Q: What does HSE06-D3(BJ)//r2SCAN+rVV10 give for the reaction O-H* + SiH2Me2 → O-SiHMe2* + H2 (first ligand exchange) on amorphous SiO2 with 4.1 OH per nm² (1.45 nm² cell) (remark: one patch of a glass that a learned potential made)?
A: The calculated thin-slab band gap including surface states before the reaction is 7.32 eV, the vacuum-aligned highest occupied eigenvalue of the initial slab is -9.09 eV, the lowest unoccupied energy level of the starting slab with respect to vacuum is -1.78 eV, the calculated E_gap (thin slab, incl. surface states, TS) is 5.21 eV, the calculated thin-slab band gap including surface states after the reaction and removal of any gaseous product is 6.75 eV and the position of the slab's highest filled level on the vacuum scale following the reaction and release of any volatile product is -8.29 eV.

Task: estimate the HSE06-D3(BJ)//r2SCAN+rVV10 result for the etch step (*Si)2(*SiCl)Si• + FNO(g) → (*Si)2(*SiCl)SiF + NO(g) (the dangling bond taking F from FNO) on Si(100)-2×1 with the dangling bond of every dimer atom saturated by one Cl (in-plane cell area of 1.18 nm²) (remark: its k-points omit Γ, so the gap may be too wide).
Answer: calculated band gap of the thin slab before the reaction step, including surface states 1.48 eV, pre-reaction highest occupied energy level of the slab with respect to vacuum -6.32 eV, pre-reaction lowest unoccupied energy level of the slab with respect to vacuum -4.84 eV, calculated thin-slab band gap including surface states after the reaction step and removal of any gaseous product 1.95 eV, highest occupied eigenvalue of the reacted slab, referenced to the vacuum level, with no gas-phase products present -6.61 eV and E_LUMO of the reacted slab (E_vac = 0, any gas product removed) -4.66 eV